crystal; symmetry; system; functional; remark; result
CoRhHfSc (110); F-43m; d_slab = 8.9 Å; HISS; -; work function 4.1 eV
NiMnSTe; R3m; neutral Te vacancy (VTe), simulation box of 28 atoms; optPBE-vdW; -; "electronic density of states near the Fermi level (within about 0.4 eV) 0.647 states/eV per atom; spin polarization near E_F 32.62 %; total magnetization of the cell 23.3 μB; largest on-site spin moment 3.661 μB"
SnCs₂Cl₂I₂; I4/mmm; -; SevenNet-l3i5 (machine-learned potential); without LO-TO splitting; highest-frequency Γ mode without LO–TO splitting 96 cm⁻¹
As₂O₃; C2; nanosheet, 1 ML; HSE06+BSE; -; "binding energy E_bind of the lowest momentum-direct exciton 2.449 eV; lowest bright exciton energy 3.244 eV"
PtZrSSe₃; Pm; nanosheet, 2L; r2SCAN+D3(BJ); doubtful; EA 4.8 eV
NiMoSi (001); Pnma; d_slab = 10.4 Å; r²SCAN; -; γ_surf 2.7 J m-2
Mo₂Hg₂O₇; P-1; Ta-for-Mo substitution (TaMo) (site 1 of 2), 1 out of 8; HSE06; -; "calculated maximum gap around the Fermi energy 2.426 eV; calculated energy separation between the highest filled and lowest empty states 0.000 eV"
In₂Se₅; I4/m; -; r²SCAN; -; "unit-cell parameter a 7.470 angstrom; c 7.045 angstrom; density ρ 5.276 g cm⁻³; ⟨d_NN⟩ 2.635 angstrom; minimum nearest-neighbour distance 2.629 angstrom"
L12 Pd₃Fe; -; Ca-for-Pd substitution (CaPd), 1 out of 24; r2SCAN+rVV10; -; "electronic density of states near the Fermi level (within about 0.4 eV) 0.719 states/eV per atom; spin polarization near E_F -49.83 %; largest on-site spin moment 3.604 μB"
3R-NbSe₂; R3m; S-for-Se substitution (SSe) (site 1 of 2), 1 out of 32; BEEF-vdW; doubtful: it includes the strain energy of another functional's geometry; substitution energy -0.5 eV
Ir₂Nb₂Ca; I4/mmm; -; GGA-PBEsol; -; "unit-cell parameter a 4.430 angstrom; c 10.30 angstrom; density ρ 10.03 g cm⁻³; ⟨d_NN⟩ 2.726 angstrom; Ir–neighbour distance averaged over the 5 closest atoms 2.565 angstrom"
Cu₆Pt (10-11); R-3m; d_slab = 10.4 Å; r²SCAN; -; calculated electronic band gap 0.0 eV